Relaxed structures from a DFT study of interstitial H near the interface of amorphous HfO2 on amorphous SiO2

They can include metastable forms and reference structures, such as a clean host or a free molecule. Learned potentials proposed many of the starting structures, and made any amorphous part.

A periodic cell (HHf40O150Si35, charge +1), relaxed in r2SCAN:
226
Lattice="11 0 0 0 11 0 0 0 24.3671" pbc="T T T"
Si 8.065 2.349 0.241
O 7.057 3.644 0.173
Hf 8.024 7.383 0.168
Hf 3.268 10.759 0.302
O 1.163 3.297 0.577
O 0.856 8.607 0.576
Hf 4.344 7.598 0.932
O 7.115 1.192 0.955
O 9.367 2.797 1.136
Hf 10.603 4.663 1.145
O 8.715 5.744 1.338
O 6.255 8.096 1.301
Hf 10.809 10.224 1.28
O 1.511 0.286 1.407
O 9.035 8.682 1.498
Hf 7.329 10.08 1.569
O 3.949 0.877 1.922
O 3.444 9.298 1.877
O 9.189 0.173 2.088
Hf 2.265 2.211 2.125
O 0.499 6.021 2.338
O 4.283 3.304 2.427
O 3.375 6.723 2.465
Hf 5.716 1.9 2.652
O 5.846 10.779 2.912
O 7.447 2.923 2.983
Hf 7.829 4.929 3.006
O 0.204 9.124 3.052
O 0.339 1.875 3.187
Hf 9.317 1.914 3.2
O 1.944 3.963 3.155
Hf 1.62 7.636 3.247
O 9.796 4.17 3.258
O 5.905 5.471 3.414
Hf 3.816 4.973 3.528
O 7.645 9.278 3.451
Hf 3.669 10.495 3.525
Hf 9.371 8.324 3.593
O 2.59 1.138 4.02
O 8.243 6.652 4.068
Hf 0.359 5.025 4.322
O 2.761 8.802 4.435
O 8.278 0.597 4.497
O 5.502 1.654 4.627
O 10.882 7.101 4.605
O 2.146 6.072 4.651
Hf 6.65 10.246 4.92
Hf 1.078 1.895 5.178
O 4.648 10.258 5.22
O 9.947 2.33 5.311
O 3.945 3.932 5.294
O 7.496 4.434 5.305
Hf 6.509 6.324 5.337
O 6.135 8.29 5.399
O 4.481 6.359 5.508
O 9.344 8.998 5.578
O 1.305 3.849 5.685
O 0.285 0.162 5.972
O 10.13 5.213 6.088
Hf 4.097 8.423 6.09
Hf 4.495 2.22 6.249
Hf 9.191 0.368 6.28
Hf 8.85 3.659 6.478
Hf 2.804 5.202 6.515
Hf 9.886 7.226 6.462
O 2.53 1.712 6.654
O 7.332 10.626 6.82
O 7.92 6.681 6.913
O 2.753 9.714 7.108
O 8.256 1.876 7.189
O 0.469 8.042 7.408
O 4.886 0.583 7.476
O 3.202 7.011 7.494
Hf 0.836 10.053 7.536
O 5.873 2.926 7.597
O 1.229 5.463 7.929
O 5.005 8.866 7.893
O 3.392 3.801 7.953
O 0.109 2.871 8.064
O 5.635 5.765 8.221
O 9.915 10.619 8.188
Hf 6.681 1.043 8.302
O 8.731 4.232 8.475
Hf 1.982 2.274 8.56
Hf 7.646 6.064 8.831
Hf 3.789 10.476 8.81
O 1.74 0.252 8.854
Hf 1.736 7.205 8.919
O 9.705 6.55 9.03
Hf 10.797 4.549 9.105
Hf 5.056 3.977 9.232
Hf 4.777 7.432 9.232
O 3.691 1.606 9.507
O 3.052 8.637 9.575
O 8.353 1.388 9.651
O 6.842 7.652 9.717
O 6.105 10.529 9.686
O 0.509 8.919 9.829
O 3.387 6.04 9.96
O 6.05 2.339 10.091
Hf 9.528 10.9 10.14
O 6.815 4.775 10.226
O 1.436 3.513 10.275
H 1.163 9.337 10.411
O 0.822 6.097 10.475
Hf 7.973 3.155 10.568
O 8.904 9 10.597
O 9.91 3.76 10.833
Hf 10.232 7.46 10.889
O 10.935 0.846 11.002
Hf 6.881 9.263 11.013
O 4.05 3.782 11.095
O 4.972 8.298 11.194
O 3.788 10.665 11.225
Hf 4.278 1.741 11.425
Hf 2.512 5.049 11.498
Hf 0.28 2.601 11.828
O 7.861 10.888 11.885
O 8.946 6.429 11.988
Si 4.12 9.356 12.104
O 2.41 1.937 12.34
O 8.081 2.448 12.39
O 0.311 7.886 12.482
O 5.717 1.382 12.706
Si 7.303 1.104 12.856
O 0.949 4.32 12.948
O 7.241 8.104 12.936
O 2.955 8.745 13.023
O 3.35 5.916 13.067
O 5.378 9.738 13.14
Si 8.372 6.986 13.378
O 0.296 1.87 13.695
Si 1.841 1.458 13.82
O 2.004 10.89 13.996
Si 0.057 7.628 14.053
Si 6.145 8.633 14.075
O 9.584 4.179 14.262
O 7.648 5.883 14.291
O 9.45 7.813 14.262
O 7.651 0.743 14.39
Si 0.18 4.579 14.401
Si 4.236 6.054 14.397
O 5.245 7.351 14.354
Si 2.323 9.386 14.388
O 5.02 4.641 14.617
O 0.407 6.161 14.593
O 2.752 2.212 14.898
O 0.973 8.666 14.874
Si 8.362 4.73 15.197
O 7.022 9.324 15.234
O 3.414 9.341 15.579
Si 7.678 10.788 15.671
O 7.171 3.765 15.752
O 0.661 3.899 15.779
O 3.43 6.318 15.792
Si 5.558 3.927 15.984
O 4.875 2.486 16.299
O 9.17 10.84 16.316
Si 3.326 2.03 16.4
O 9.12 5.377 16.459
O 0.224 1.475 16.817
O 6.723 0.292 16.862
O 3.025 0.533 16.901
Si 0.818 2.983 17.098
Si 3.343 9.971 17.079
O 5.078 4.869 17.23
Si 4.199 6.246 17.228
O 2.418 2.95 17.376
O 5.293 7.426 17.421
Si 9.972 0.663 17.473
O 4.721 9.927 17.847
Si 8.888 5.716 18.015
O 2.359 9.075 17.992
Si 6.181 10.462 18.128
O 7.594 6.606 18.175
O 9.095 1.804 18.266
O 0.07 3.513 18.439
O 3.121 6.5 18.405
O 10.164 6.537 18.535
O 7.035 9.121 18.465
Si 6.437 7.611 18.557
O 10.421 10.61 18.617
O 8.625 4.35 18.834
Si 9.625 3.116 19.084
Si 2.59 7.89 19.091
O 6.124 0.422 19.397
O 1.189 7.593 19.762
Si 10.646 7.233 19.9
O 5.905 7.227 20.041
Si 9.936 10.216 20.117
O 9.85 8.609 20.226
O 3.604 8.38 20.274
O 8.493 10.836 20.465
Si 7.071 0.557 20.677
O 9.675 2.89 20.703
O 7.211 2.138 20.906
O 10.427 6.179 21.117
Si 4.735 7.564 21.116
O 10.999 10.856 21.165
Si 8.391 2.886 21.703
O 4.009 6.241 21.714
O 6.335 10.912 21.946
O 7.849 4.349 22.128
O 5.435 8.46 22.296
Si 0.444 0.302 22.641
O 0.987 1.844 22.638
O 1.02 7.533 22.578
Si 10.653 6.601 22.666
O 2.612 4.092 22.8
O 5.224 4.186 22.755
Si 3.9 5.121 22.904
Si 6.117 9.754 23.017
O 1.748 10.271 23.028
O 8.617 2.061 23.1
O 9.418 7.473 23.186
Si 6.698 4.609 23.254
Si 1.638 8.634 23.544
Si 1.946 2.808 23.551
O 10.822 5.362 23.698
O 6.732 6.145 23.684
O 7.475 9.386 23.847
O 10.412 10.933 23.803
O 3.219 8.57 23.859
O 3.043 1.812 24.218
O 5.179 10.35 24.206
O 3.926 5.912 24.31

A periodic cell (HHf40O150Si35, charge -1), relaxed in r2SCAN:
226
Lattice="11 0 0 0 11 0 0 0 24.3671" pbc="T T T"
O 7.054 3.613 0.109
Si 8.066 2.322 0.203
Hf 8.028 7.345 0.183
Hf 3.263 10.727 0.291
O 0.842 8.585 0.542
O 1.168 3.266 0.564
O 7.118 1.164 0.907
Hf 4.339 7.573 0.942
O 9.374 2.772 1.083
Hf 10.599 4.642 1.155
O 8.714 5.707 1.317
O 6.256 8.043 1.288
Hf 10.806 10.187 1.28
O 1.508 0.255 1.364
O 9.053 8.652 1.492
Hf 7.369 10.076 1.575
O 3.949 0.846 1.895
O 3.462 9.276 1.861
O 9.19 0.164 2.051
Hf 2.258 2.17 2.116
O 0.501 5.995 2.339
O 4.252 3.274 2.397
O 3.369 6.696 2.462
Hf 5.711 1.881 2.631
O 7.449 2.895 2.909
O 5.868 10.771 2.887
Hf 7.806 4.895 3.009
O 0.219 9.092 3.04
O 0.339 1.819 3.152
Hf 9.337 1.914 3.187
O 1.909 3.882 3.196
O 9.806 4.144 3.218
Hf 1.633 7.599 3.281
O 5.879 5.439 3.379
O 7.687 9.28 3.444
Hf 3.803 4.926 3.536
Hf 3.695 10.47 3.525
Hf 9.394 8.283 3.621
O 2.597 1.098 3.98
O 8.232 6.639 4.011
Hf 0.326 5.018 4.358
O 2.793 8.788 4.418
O 8.303 0.603 4.455
O 5.537 1.681 4.595
O 2.158 6.041 4.629
O 10.908 7.078 4.63
Hf 6.686 10.241 4.919
Hf 1.145 1.948 5.149
O 7.521 4.423 5.197
O 4.694 10.264 5.203
O 9.964 2.379 5.294
O 3.92 3.928 5.281
Hf 6.524 6.316 5.322
O 6.156 8.276 5.337
O 4.513 6.34 5.544
O 9.365 8.928 5.576
O 1.297 3.888 5.725
O 0.325 0.205 5.852
O 10.079 5.21 6.072
Hf 4.148 8.419 6.111
Hf 9.227 0.415 6.241
Hf 4.642 2.27 6.291
Hf 8.778 3.648 6.508
Hf 2.812 5.223 6.541
O 2.599 1.764 6.63
Hf 9.9 7.207 6.552
O 7.416 10.553 6.777
O 7.883 6.643 6.903
O 2.84 9.804 7.005
O 8.242 1.848 7.173
O 0.526 8.1 7.367
Hf 0.928 10.091 7.391
O 5.044 0.685 7.499
O 5.91 3.251 7.469
O 3.174 7.057 7.472
O 1.19 5.529 7.892
O 5.058 8.876 7.857
O 0.1 2.9 8.046
O 3.372 3.874 7.997
O 9.989 10.576 8.026
O 5.586 5.883 8.35
Hf 6.9 0.691 8.539
Hf 1.978 2.324 8.531
O 8.752 4.308 8.453
Hf 3.817 10.589 8.749
O 1.694 0.295 8.781
Hf 7.612 6.115 8.869
O 9.697 6.675 8.947
Hf 1.744 7.252 8.93
Hf 10.783 4.573 9.092
Hf 5.126 3.984 9.188
Hf 4.785 7.567 9.334
O 3.65 1.634 9.491
O 3.043 8.768 9.494
O 8.516 1.495 9.641
O 6.876 7.729 9.744
O 0.504 8.922 9.849
O 5.68 10.573 9.773
O 6.08 2.308 10.039
O 3.324 6.223 10.045
Hf 9.593 10.799 9.953
O 6.84 4.77 10.212
O 1.415 3.535 10.263
O 0.788 6.076 10.417
H 1.174 9.37 10.391
Hf 7.974 3.134 10.612
O 9.894 3.823 10.844
Hf 10.231 7.454 10.9
O 9.064 9.085 10.905
Hf 6.992 9.47 10.894
O 4.016 3.832 11.043
O 10.783 0.91 11.082
O 4.961 8.449 11.255
Hf 4.225 1.777 11.428
O 3.647 10.779 11.425
Hf 2.497 5.094 11.501
Hf 0.253 2.623 11.815
O 8.828 6.433 11.865
O 7.522 10.975 12.091
Si 4.09 9.447 12.198
O 2.368 2.018 12.359
O 7.974 2.535 12.472
O 0.369 7.628 12.497
O 5.559 1.621 12.854
O 7.182 8.171 12.902
Si 7.129 1.25 12.998
O 0.923 4.392 12.982
O 2.873 8.752 13.023
O 3.359 5.921 13.101
Si 8.274 6.997 13.26
O 5.202 9.814 13.374
O 0.28 1.964 13.737
Si 1.807 1.493 13.823
O 1.913 10.919 14.008
Si 0.014 7.544 14.059
Si 6.126 8.69 14.071
O 7.581 5.851 14.155
O 9.402 7.735 14.165
O 9.579 4.216 14.353
Si 4.26 6.085 14.415
O 5.277 7.369 14.396
Si 2.208 9.398 14.358
O 7.507 0.924 14.542
Si 0.186 4.578 14.45
O 5.02 4.657 14.649
O 0.392 6.152 14.761
O 0.835 8.701 14.82
O 2.76 2.175 14.92
Si 8.312 4.817 15.171
O 7.049 9.375 15.22
O 3.245 9.307 15.596
Si 7.662 10.832 15.692
O 7.181 3.811 15.776
O 0.661 3.872 15.832
O 3.49 6.344 15.843
Si 5.566 3.915 15.987
O 4.932 2.446 16.262
O 9.197 10.85 16.252
Si 3.386 2.003 16.393
O 8.931 5.633 16.422
O 0.304 1.408 16.822
O 6.789 0.256 16.982
O 3.147 0.523 16.964
Si 0.883 2.924 17.109
Si 3.337 9.939 17.072
O 5.037 4.777 17.275
Si 4.289 6.227 17.252
Si 10.017 0.611 17.43
O 2.483 2.921 17.38
O 5.536 7.252 17.413
O 4.782 9.729 17.698
Si 8.948 5.72 18.021
O 2.359 9.146 18.086
Si 6.169 10.354 18.147
O 9.15 1.74 18.24
O 3.256 6.6 18.438
O 0.162 3.41 18.483
O 10.311 6.435 18.496
O 7.064 9.061 18.538
O 7.772 6.598 18.604
O 10.433 10.536 18.572
O 8.711 4.267 18.675
Si 6.515 7.542 18.666
Si 9.68 3.051 19.047
Si 2.629 7.935 19.14
O 5.997 0.269 19.45
O 1.242 7.535 19.786
Si 10.697 7.17 19.877
O 5.83 7.203 20.09
Si 9.93 10.158 20.069
O 9.885 8.548 20.171
O 3.59 8.443 20.36
O 8.466 10.759 20.381
Si 7.047 0.476 20.647
O 9.659 2.864 20.668
O 7.211 2.064 20.818
O 10.433 6.138 21.105
O 10.955 10.827 21.141
Si 4.697 7.571 21.177
Si 8.36 2.834 21.646
O 3.944 6.25 21.744
O 7.8 4.296 22.044
O 6.384 10.883 21.975
O 5.445 8.438 22.34
Si 0.426 0.263 22.62
O 0.97 1.81 22.618
O 1.008 7.504 22.558
O 5.203 4.182 22.716
Si 10.642 6.571 22.658
O 2.595 4.064 22.789
Si 3.873 5.102 22.911
O 8.594 2.026 23.047
Si 6.134 9.733 23.048
O 1.738 10.236 22.983
Si 6.689 4.585 23.204
O 9.401 7.442 23.164
Si 1.935 2.77 23.537
Si 1.631 8.608 23.52
O 6.755 6.117 23.633
O 10.818 5.338 23.691
O 3.21 8.538 23.846
O 10.405 10.893 23.787
O 7.491 9.365 23.867
O 3.045 1.771 24.169
O 5.177 10.336 24.204
O 3.925 5.873 24.322

A periodic cell (HHf40O150Si35, charge +1), relaxed in HSE06:
226
Lattice="11 0 0 0 11 0 0 0 24.3671" pbc="T T T"
O 7.045 3.641 0.113
Hf 8.039 7.349 0.126
Si 8.043 2.349 0.194
Hf 3.265 10.726 0.28
O 0.825 8.618 0.475
O 1.183 3.282 0.553
O 7.102 1.198 0.928
Hf 4.349 7.582 0.92
O 9.35 2.807 1.081
Hf 10.617 4.665 1.126
Hf 10.813 10.213 1.216
O 1.542 0.25 1.343
O 8.734 5.747 1.349
O 6.263 8.034 1.261
O 9.054 8.68 1.424
Hf 7.335 10.067 1.511
O 3.966 0.839 1.89
O 3.398 9.247 1.907
O 9.178 0.156 1.999
Hf 2.273 2.164 2.067
O 0.565 5.989 2.325
O 4.269 3.29 2.394
O 3.423 6.687 2.474
Hf 5.713 1.892 2.641
O 7.446 2.923 2.95
O 5.854 10.762 2.894
Hf 7.861 4.91 3.032
O 0.238 9.091 2.965
O 0.335 1.804 3.064
Hf 9.328 1.904 3.108
O 1.923 3.832 3.248
O 9.838 4.161 3.219
Hf 1.688 7.65 3.251
O 7.655 9.229 3.358
Hf 3.842 4.929 3.542
O 5.926 5.423 3.47
Hf 9.397 8.282 3.49
Hf 3.7 10.474 3.52
O 2.607 1.1 3.963
O 8.28 6.641 4.075
Hf 0.388 5.059 4.307
O 8.266 0.594 4.38
O 2.756 8.806 4.51
O 5.439 1.663 4.6
O 2.205 6.045 4.635
O 10.941 7.135 4.556
Hf 6.68 10.191 4.839
Hf 1.124 1.979 5.036
O 9.993 2.33 5.211
O 4.688 10.223 5.214
O 3.941 3.911 5.306
O 7.605 4.432 5.309
Hf 6.565 6.295 5.367
O 6.162 8.258 5.367
O 9.341 9.001 5.426
O 4.546 6.33 5.595
O 0.321 0.181 5.696
O 1.299 3.888 5.727
O 10.168 5.294 6.037
Hf 9.235 0.359 6.12
Hf 4.171 8.399 6.138
Hf 4.482 2.192 6.272
Hf 9.898 7.294 6.405
Hf 8.992 3.659 6.476
Hf 2.812 5.19 6.542
O 2.473 1.659 6.637
O 7.349 10.66 6.702
O 7.957 6.705 6.947
O 8.401 1.85 7.172
Hf 0.933 10.108 7.23
O 0.512 8.086 7.349
O 2.876 9.801 7.272
O 4.944 0.592 7.503
O 5.952 2.892 7.543
O 3.171 7.036 7.46
O 9.898 10.32 7.802
O 3.445 3.722 7.931
O 5.11 8.736 7.925
O 0.055 3.002 8.014
O 1.27 5.477 7.989
Hf 6.802 0.996 8.217
O 5.665 5.757 8.32
O 8.805 4.284 8.406
Hf 1.873 2.271 8.517
O 0.98 0.424 8.737
Hf 7.704 6.023 8.864
Hf 1.774 7.257 8.901
Hf 4.074 10.394 8.917
O 9.73 6.579 9.098
Hf 5.153 3.922 9.177
Hf 10.793 4.611 9.166
Hf 4.859 7.406 9.378
O 3.413 1.339 9.503
O 3.146 8.646 9.622
O 6.132 10.461 9.569
O 8.462 1.139 9.653
Hf 10.062 10.883 9.745
O 6.926 7.585 9.822
O 0.586 8.969 9.878
O 6.009 2.19 10.029
O 3.383 6.101 9.986
O 6.919 4.59 10.171
O 1.384 3.533 10.277
H 1.312 9.295 10.43
O 0.843 6.159 10.498
Hf 7.976 2.915 10.613
O 9.072 9.26 10.575
O 9.836 3.708 10.844
O 4.014 3.749 10.937
Hf 10.258 7.549 10.906
Hf 7.056 9.357 10.972
O 10.892 0.902 11.156
O 5.106 8.398 11.284
O 3.91 10.662 11.282
Hf 4.183 1.741 11.406
Hf 2.519 5.068 11.485
Hf 0.259 2.648 11.891
O 8.88 6.587 11.937
Si 4.181 9.374 12.215
O 7.345 10.879 12.156
O 2.38 1.985 12.36
O 7.894 2.411 12.465
O 0.299 7.849 12.525
O 5.458 1.601 12.873
O 0.974 4.384 12.972
O 3.447 5.891 13.031
O 7.221 8.208 12.989
O 2.898 8.752 12.974
Si 7.006 1.175 13.05
Si 8.331 7.05 13.369
O 5.196 9.77 13.44
Si 1.839 1.481 13.849
O 0.315 1.955 13.772
O 1.965 10.905 13.943
Si 0.027 7.627 14.094
O 7.661 5.87 14.22
Si 6.134 8.68 14.168
O 9.617 4.192 14.268
O 9.426 7.81 14.285
Si 2.273 9.4 14.345
Si 0.208 4.6 14.439
Si 4.294 6.041 14.392
O 5.315 7.326 14.41
O 7.405 0.894 14.583
O 5.051 4.62 14.62
O 0.407 6.181 14.659
O 2.788 2.18 14.92
O 0.922 8.71 14.866
Si 8.375 4.758 15.17
O 7.038 9.375 15.312
O 3.332 9.345 15.553
O 7.2 3.797 15.757
O 0.692 3.917 15.813
O 3.456 6.292 15.77
Si 7.664 10.843 15.757
Si 5.585 3.909 15.983
O 9.22 10.926 16.223
O 4.927 2.457 16.295
Si 3.376 2.016 16.415
O 9.117 5.441 16.422
O 0.294 1.475 16.835
O 3.063 0.534 16.942
Si 3.346 9.963 17.046
O 6.871 0.272 17.084
Si 0.879 2.984 17.117
O 5.061 4.825 17.23
Si 4.19 6.202 17.22
Si 10.005 0.683 17.434
O 2.478 2.957 17.379
O 5.296 7.354 17.471
O 4.785 9.861 17.676
Si 8.923 5.726 17.989
O 2.388 9.087 17.998
O 9.149 1.827 18.23
O 7.609 6.566 18.208
Si 6.171 10.379 18.209
O 3.084 6.478 18.365
O 0.144 3.5 18.468
O 10.189 6.564 18.502
Si 6.429 7.523 18.611
O 6.993 9.039 18.588
O 10.377 10.591 18.57
O 8.7 4.352 18.793
Si 9.68 3.116 19.067
Si 2.601 7.876 19.062
O 5.976 0.277 19.514
O 1.204 7.608 19.75
Si 10.664 7.242 19.876
O 5.903 7.098 20.084
Si 9.908 10.215 20.076
O 3.643 8.35 20.224
O 9.865 8.611 20.213
O 8.447 10.799 20.424
Si 7.03 0.514 20.695
O 9.671 2.87 20.681
O 7.202 2.1 20.838
O 10.444 6.175 21.082
Si 4.731 7.532 21.109
O 10.968 10.884 21.11
Si 8.369 2.854 21.648
O 3.961 6.252 21.73
O 6.361 10.945 22.036
O 7.824 4.315 22.056
O 5.424 8.472 22.256
O 1.05 7.502 22.531
Si 0.462 0.301 22.576
O 1.019 1.838 22.59
Si 10.675 6.585 22.631
O 5.213 4.188 22.708
O 2.618 4.082 22.794
Si 3.894 5.116 22.896
O 1.762 10.257 22.942
Si 6.116 9.725 23.023
O 8.583 2.044 23.055
Si 6.694 4.596 23.19
O 9.439 7.449 23.152
Si 1.96 2.79 23.523
Si 1.64 8.633 23.474
O 6.759 6.128 23.612
O 10.836 5.358 23.678
O 10.445 10.952 23.75
O 7.484 9.34 23.82
O 3.21 8.577 23.856
O 3.049 1.786 24.192
O 3.943 5.898 24.305
O 5.204 10.267 24.259

A periodic cell (HHf40O150Si35, charge +1), relaxed in HSE06:
226
Lattice="11 0 0 0 11 0 0 0 24.3671" pbc="T T T"
O 7.033 3.693 0.074
Hf 8.041 7.363 0.13
Si 7.996 2.384 0.182
Hf 3.309 10.761 0.225
O 0.797 8.712 0.504
O 1.196 3.276 0.557
O 7.035 1.267 0.932
Hf 4.343 7.605 0.887
O 9.31 2.819 1.073
Hf 10.608 4.639 1.132
O 6.253 8.029 1.214
O 1.615 0.259 1.278
Hf 10.813 10.341 1.295
O 9.043 8.726 1.385
O 8.735 5.841 1.481
Hf 7.273 10.093 1.467
O 3.979 0.895 1.871
O 3.439 9.282 1.865
O 9.05 0.151 1.956
Hf 2.223 2.103 2.059
O 0.668 5.88 2.285
O 4.197 3.387 2.51
O 3.461 6.707 2.466
Hf 5.666 1.961 2.676
O 5.839 10.799 2.913
O 0.2 1.478 2.961
O 7.392 3.017 2.97
O 0.218 9.114 2.956
Hf 9.262 1.89 3.078
O 9.837 4.134 3.218
Hf 7.92 4.968 3.188
Hf 1.654 7.633 3.21
O 7.563 9.159 3.291
O 1.581 3.499 3.405
Hf 9.351 8.294 3.398
Hf 3.725 10.466 3.488
O 5.998 5.508 3.62
Hf 4.023 5.082 3.655
O 2.557 1.019 3.925
O 8.2 0.599 4.346
Hf 0.412 4.995 4.311
O 8.356 6.678 4.309
O 10.938 7.111 4.4
O 2.77 8.766 4.458
O 5.379 1.691 4.616
O 2.215 5.99 4.591
Hf 6.677 10.122 4.824
Hf 1.121 1.987 4.972
O 9.999 2.327 5.171
O 4.687 10.19 5.208
O 3.912 3.899 5.326
O 9.303 9.097 5.298
O 7.663 4.437 5.425
O 6.157 8.197 5.428
Hf 6.575 6.248 5.644
O 4.509 6.303 5.561
O 0.295 0.186 5.745
O 1.297 3.878 5.813
O 10.204 5.303 6.016
Hf 9.208 0.354 6.055
Hf 4.14 8.377 6.103
Hf 9.86 7.312 6.198
Hf 4.472 2.198 6.311
Hf 9.096 3.631 6.549
O 2.444 1.631 6.616
Hf 2.778 5.167 6.56
O 7.312 10.671 6.673
O 8.075 6.795 7.039
O 0.476 8.079 7.126
O 8.405 1.839 7.16
Hf 0.834 10.114 7.296
O 3.177 7.032 7.435
O 2.767 9.729 7.378
O 4.908 0.571 7.535
O 5.934 2.887 7.57
O 9.778 10.296 7.775
O 3.442 3.698 7.935
O 5.094 8.76 7.877
O 0.052 3.067 8.011
O 1.282 5.528 8.026
O 5.853 5.773 8.076
Hf 6.784 0.981 8.209
Hf 1.873 2.272 8.461
O 8.84 4.266 8.468
O 0.818 0.524 8.793
Hf 1.697 7.434 8.766
Hf 7.816 6.042 8.921
Hf 4.054 10.332 8.94
Hf 5.149 4.011 9.205
Hf 10.851 4.644 9.213
O 9.812 6.498 9.264
Hf 4.939 7.373 9.3
O 3.328 1.258 9.491
O 8.48 1.128 9.649
O 0.434 8.964 9.571
O 6.126 10.453 9.591
O 3.212 8.475 9.656
Hf 10.041 10.774 9.684
O 6.964 7.606 9.791
O 3.844 5.784 9.907
O 5.998 2.203 10.024
O 6.908 4.628 10.172
O 1.426 3.553 10.286
O 1.107 6.295 10.496
Hf 7.979 2.916 10.577
O 9.071 9.256 10.639
O 9.889 3.625 10.859
Hf 10.442 7.673 10.894
O 4.025 3.63 10.983
Hf 7.053 9.344 11.003
O 3.905 10.57 11.245
O 5.142 8.32 11.265
O 10.713 0.75 11.423
Hf 4.219 1.658 11.357
Hf 2.67 5.097 11.396
Hf 0.356 2.706 11.909
O 9.034 6.632 11.926
Si 4.197 9.287 12.182
O 7.419 10.884 12.158
H 10.575 0.304 12.267
O 2.38 1.881 12.319
O 7.849 2.439 12.432
O 0.351 7.992 12.585
O 5.451 1.522 12.864
Si 7.017 1.172 13.034
O 0.99 4.328 12.984
O 3.5 5.892 12.993
O 7.286 8.194 12.971
O 2.961 8.673 13.015
Si 8.426 7.054 13.336
O 5.254 9.728 13.364
O 0.337 1.872 13.738
Si 1.869 1.403 13.825
O 1.953 10.825 13.925
Si 0.068 7.647 14.128
Si 6.186 8.661 14.135
O 7.729 5.865 14.165
O 9.643 4.156 14.28
O 9.467 7.82 14.322
Si 0.222 4.588 14.448
Si 4.337 6.04 14.364
O 5.372 7.307 14.39
Si 2.332 9.342 14.367
O 7.443 0.912 14.567
O 5.074 4.611 14.593
O 0.435 6.166 14.613
O 2.806 2.122 14.891
O 1.007 8.649 14.96
Si 8.399 4.764 15.154
O 7.061 9.382 15.282
O 3.42 9.36 15.549
O 7.219 3.814 15.747
O 3.485 6.302 15.731
Si 7.669 10.851 15.742
O 0.715 3.9 15.811
Si 5.602 3.911 15.964
O 9.217 10.922 16.237
O 4.944 2.457 16.262
Si 3.4 2.002 16.391
O 9.136 5.458 16.406
O 0.306 1.459 16.832
O 3.097 0.529 16.943
O 6.836 0.272 17.046
Si 0.898 2.964 17.115
Si 3.369 9.957 17.051
O 5.065 4.824 17.204
Si 4.209 6.21 17.189
Si 10.014 0.675 17.443
O 2.501 2.945 17.351
O 5.326 7.351 17.436
O 4.777 9.837 17.743
Si 8.941 5.73 17.979
O 2.37 9.082 17.96
O 9.161 1.824 18.23
O 7.623 6.559 18.21
Si 6.182 10.378 18.199
O 3.099 6.491 18.328
O 0.169 3.482 18.467
O 10.203 6.566 18.507
O 7.027 9.043 18.549
Si 6.447 7.532 18.589
O 10.389 10.592 18.586
O 8.725 4.348 18.769
Si 2.603 7.882 19.034
Si 9.698 3.112 19.065
O 5.997 0.286 19.495
O 1.222 7.597 19.746
Si 10.68 7.24 19.884
O 5.907 7.13 20.061
Si 9.912 10.217 20.092
O 3.646 8.375 20.184
O 9.888 8.613 20.224
O 8.442 10.786 20.424
Si 7.036 0.523 20.685
O 9.679 2.876 20.679
O 7.212 2.108 20.814
O 10.47 6.177 21.092
Si 4.724 7.556 21.078
O 10.941 10.906 21.14
Si 8.367 2.867 21.636
O 3.946 6.278 21.688
O 7.821 4.334 22.014
O 6.347 10.963 22.021
O 5.404 8.495 22.236
Si 0.452 0.341 22.598
O 1.014 1.877 22.579
Si 10.669 6.594 22.645
O 1.039 7.519 22.581
O 5.208 4.228 22.66
O 2.606 4.116 22.779
Si 3.886 5.147 22.86
O 1.751 10.293 22.933
O 8.552 2.062 23.049
Si 6.131 9.728 22.997
Si 6.691 4.631 23.145
O 9.429 7.458 23.142
Si 1.974 2.813 23.508
Si 1.607 8.684 23.503
O 6.776 6.159 23.569
O 10.794 5.358 23.693
O 10.459 0.03 23.801
O 3.191 8.622 23.842
O 7.498 9.341 23.78
O 3.083 1.806 24.132
O 3.94 5.931 24.264
O 5.259 10.27 24.27
